First-principles data

Task: estimate the DFT (PBEsol) result for HgAs2O6 in P-31m (+0.75% biaxial strain in the (0001) plane).
Answer: E_strain 1.340 meV per atom and mean in-plane stress (negative in compression) 2.708 GPa